Task: estimate the DFT (r2SCAN) result for the rh-indium oxide (0001) surface (4.9 Å film).
Answer: nearest-neighbor distance averaged over all atoms 2.031 Å, film thickness t from the outermost nuclear positions 3.181 Å and shortest interatomic distance d_min 1.998 Å

Task: estimate the DFT-PBEsol result for a (10-10) slab of cesium rubidium chloride (Cs5RbCl6) (P-3m1) (12.6 Å film).
Answer: nearest-neighbor distance averaged over all atoms 3.246 Å, film thickness t from the outermost nuclear positions 11.94 Å and shortest interatomic distance d_min 3.088 Å

Q: What does DFT-PBEsol give for the C1 N1 Nb1 Ti1 (11-20) surface (R3m) (4.6 Å film)?
A: The nearest-neighbor distance averaged over all atoms is 2.079 Å, the film thickness t from the outermost nuclear positions is 3.163 Å and the shortest interatomic distance d_min is 2.016 Å.

Q: What does rVV10 give for a sheet of Ge2SbInS5 (P3m1) (2 layers)?
A: The nearest-neighbor distance averaged over all atoms is 2.693 Å, the thickness t measured between outermost atomic centres is 28.15 Å and the average layer-to-layer distance is 15.46 Å.

Task: estimate the DFT-PBE result for the zinc selenide (110) surface (12.2 Å film).
Answer: nearest-neighbor distance averaged over all atoms 2.444 Å, film thickness t from the outermost nuclear positions 10.48 Å and shortest interatomic distance d_min 2.416 Å

Q: What does DFT-PBE give for the As2 In5 P1 Sb2 (11-20) surface (R3m) (6.7 Å film)?
A: The nearest-neighbor distance averaged over all atoms is 2.699 Å, the film thickness t from the outermost nuclear positions is 5.326 Å and the shortest interatomic distance d_min is 2.545 Å.

Task: estimate the PBE+D3(BJ) result for a sheet of Ga1 Sb1 Se2 Te1 (R3m) (3 layers).
Answer: nearest-neighbor distance averaged over all atoms 2.758 Å, thickness t measured between outermost atomic centres 25.45 Å and average layer-to-layer distance 9.421 Å

Q: What does DFT-PBEsol give for a (100) slab of titanium niobium oxide (TiNbO4) (Cmmm) (16.6 Å film)?
A: The nearest-neighbor distance averaged over all atoms is 1.930 Å, the film thickness t from the outermost nuclear positions is 15.88 Å and the shortest interatomic distance d_min is 1.809 Å.

Q: What does rev-vdW-DF2 give for a sheet of Ge4 S1 Se3 (Pmc21) (1 layer)?
A: The nearest-neighbor distance averaged over all atoms is 2.502 Å, the thickness t measured between outermost atomic centres is 2.574 Å, the a is 4.261 Å and the unit cell dimension b is 7.788 Å.

Task: estimate the DFT-PBE result for a (010) slab of TiMo intermetallic (Cmmm) (7.0 Å film).
Answer: nearest-neighbor distance averaged over all atoms 2.679 Å, film thickness t from the outermost nuclear positions 4.665 Å and shortest interatomic distance d_min 2.676 Å

Task: estimate the DFT-PBE result for the tin monophosphide (100) surface (I4mm) (7.7 Å film).
Answer: nearest-neighbor distance averaged over all atoms 2.596 Å, film thickness t from the outermost nuclear positions 5.643 Å and shortest interatomic distance d_min 2.576 Å

Task: estimate the DFT-PBE result for a (010) slab of magnesium lanthanum titanium oxide (MgLa2TiO6) (P21/c) (5.7 Å film).
Answer: nearest-neighbor distance averaged over all atoms 2.008 Å, film thickness t from the outermost nuclear positions 4.828 Å and shortest interatomic distance d_min 1.837 Å